With BLYP, we obtain for SrPdAs (#194) a density of states within about 0.2 eV of the Fermi level of 0.704 states/eV per atom.

Calculations on Zr substituting for Nb in NbI5 (P21/c) (25% Zr) with r2SCAN+D3(BJ) yield a calculated widest gap near the Fermi level of 0.657 eV and a calculated gap between filled and empty levels of 0.000 eV. Experimentally, undoped NbI5 (phase not stated) has a band gap of 1.0 eV.

With GAM, we obtain for a neutral Fe vacancy (next to 8 Fe) in Fe5GaGe2 (I4/mmm) (32-atom cell) a density of states within about 0.4 eV of the Fermi level of 0.970 states/eV per atom, a spin polarisation near the Fermi level of -59.50 %, a net spin moment of the cell of 40.58 μB and a largest spin moment on one atom of 2.730 μB.

With vdW-DF-C09, we obtain for SrLa$_{2}$(10$\bar{1}$1) surface (#164) (15.5 Å thick film) a density of states within about 0.2 eV of the Fermi level of 1.509 states/eV per atom.

With SOGGA, we obtain for Pd substituting for Ir in HfIrCu4 (F-43m) (1 in 4) a substitution energy of -0.42 eV.

With BEEF-vdW, we obtain for Ba$_{3}$Cu$_{2}$O$_{5}$(010) surface (#71) (4.0 Å thick film) (remark: doubtful: it includes the strain energy of another functional's geometry) a surface energy of 0.65 J/m².

With PBEsol, we obtain for Fe$_{5}$Ni$_{6}$Cu(010) surface (#65) (15.8 Å thick film) a density of states within about 0.2 eV of the Fermi level of 0.836 states/eV per atom, a spin polarisation near the Fermi level of -52.03 % and a largest spin moment on one atom of 3.026 μB.

Calculations on a (10$\bar{1}$0)-oriented surface of discandium carbide (Sc$_{2}$C) (#164) (14.2 Å thick film) with LDA (remark: doubtful: it includes the strain energy of another functional's geometry) yield a surface energy of 1.85 J/m².

Calculations on K2Ir2Te3Se (Cm) with PBEsol0 (remark: doubtful: it includes the strain energy of another functional's geometry) yield an energy of mixing from KIrTe2 and KIrSe2 in the R-3m structure of 17.11 meV/atom.

Calculations on HfTiSi$_{2}$O$_{8}$(001) surface (#71) (9.6 Å thick film) with LDA (remark: doubtful: it includes the strain energy of another functional's geometry) yield a surface energy of 1.57 J/m².

Calculations on Ba$_{2}$IrPdIn$_{4}$(010) surface (#38) (9.0 Å thick film) with LDA yield a work function of 3.14 eV.

Calculations on CaGaBSnO6 (R3) with LDA yield a shear modulus (Hill average) of 51.18 GPa, a Young's modulus (Hill average) of 133.4 GPa, a highest zone-centre vibration of the computed cell of 1130 cm⁻¹, a Poisson's ratio (Hill average) of 0.304, a longitudinal speed of sound in a polycrystal of 6.168 km/s and a transverse speed of sound in a polycrystal of 3.274 km/s.

Calculations on a Mg-for-Al substitution (Mg$_{Al}$) (site 2 of 5) in In$_{3}$Al$_{5}$N$_{6}$P$_{2}$ (#156) (1/15 substitution) with r2SCAN yield a lattice constant a of 3.423 Å, a lattice constant c of 23.04 Å, a mean distance from the doped site to its nearest neighbour of 1.988 Å and a change in volume per atom of -0.030 %.

With DSH, we obtain for Ti substituting for Ba in tetragonal BaO2 (I4/mmm) (1 in 8) a calculated widest gap near the Fermi level of 5.592 eV and a calculated gap between filled and empty levels of 5.592 eV.

With PET-OMat-S (machine-learned potential), we obtain for ordered Mo$_{2}$As$_{2.5}$P$_{0.5}$ (#8) a volume of 17.2 Å³ per atom.

Calculations on a Mo-for-Cr substitution (Mo$_{Cr}$) in LaCr$_{2}$Si$_{2}$C (#123) (1/8 substitution) with PBEsol yield a lattice constant a of 4.001 Å, a lattice constant c of 5.391 Å, a mean distance from the doped site to its 2 nearest neighbours of 2.071 Å and a change in volume per atom of 1.872 %.

With PET-OMat-S (machine-learned potential), we obtain for Sc$_{8}$Co$_{3}$Au$_{3}$Cu$_{2}$ (#139) a volume of 17.6 Å³ per atom.

Calculations on a neutral vanadium-site vacancy (v$_{V}$) in VNi$_{5}$ (#65) (36-atom host supercell) with HSE06 yield a density of states within about 0.4 eV of the Fermi level of 0.711 states/eV per atom.

With HSE06, we obtain for a neutral Li interstitial (Li$_{i}$) in SrPdPO$_{5}$ (#15) (32-atom host supercell) a density of states within about 0.4 eV of the Fermi level of 0.077 states/eV per atom.

With r2SCAN+rVV10, we obtain for a Sn-for-Ga substitution (Sn$_{Ga}$) (4-fold site) in Ga$_{4}$VO$_{8}$ (#12) (1/8 substitution) a substitution energy of 2.42 eV.

With r2SCAN, we obtain for MoSi$_{3}$C$_{4}$(010) surface (#8) (7.7 Å thick film) a density of states within about 0.2 eV of the Fermi level of 0.294 states/eV per atom.

Calculations on Rh$_{3}$Si(101) surface (#140) (8.6 Å thick film) with r2SCAN yield a mean distance to the nearest neighbour of 2.393 Å, a distance between the film's outermost nuclei of 6.877 Å and a shortest distance between two atoms of 2.345 Å.

With LDA, we obtain for a neutral Ga vacancy (site 1 of 2) in YSc2Ga3N6 (C2/m) (36-atom cell, from the pure elements) (remark: doubtful: it includes the strain energy of another functional's geometry) a formation energy of 5.94 eV.

Calculations on PuOI (#129) with rev-vdW-DF2+SOC yield a largest spin moment on one atom of 4.611 μB and a largest orbital moment on one atom, in size of 2.995 μB.

With PBEsol, we obtain for Mg$_{5}$ZnGeO$_{8}$ (#71) a volume of 9.9 Å³ per atom.

With HSE06, we obtain for a Pt-for-Au substitution (Pt$_{Au}$) in Ca$_{5}$Au$_{2}$Sn (#69) (1/8 substitution) a density of states within about 0.4 eV of the Fermi level of 0.473 states/eV per atom.

With PBEsol, we obtain for RuPt(110) surface (#123) (9.5 Å thick film) a surface energy of 2.78 J/m².

With r2SCAN, we obtain for Mg$_{3}$Y$_{3}$LuCo$_{2}$ (#6) a volume of 23.5 Å³ per atom.

With PBEsol, we obtain for a film with its surfaces parallel to the (110) planes of HfFeRhAl (approx. thickness 9 Å, Tl instead of the outermost Al) a density of states within about 0.2 eV of the Fermi level of 0.782 states/eV per atom, a spin polarisation near the Fermi level of -50.94 % and a largest spin moment on one atom of 1.446 μB.

Calculations on a Co-for-Pt substitution (Co$_{Pt}$) (site 2 of 2) in FePt$_{3}$ (#123) (1/24 substitution) with HSE06 (remark: doubtful) yield a net spin moment of the cell of 3.155 μB.

Calculations on CoSn$_{8}$(10$\bar{1}$0) surface (#189) (13.9 Å thick film) with HSE06 yield a calculated band gap of 0.00 eV.

With EAM (force field), we obtain for Au$_{4}$Cu$_{3}$(100) surface (#139) (5.8 Å thick film) a surface energy of 1.45 J/m².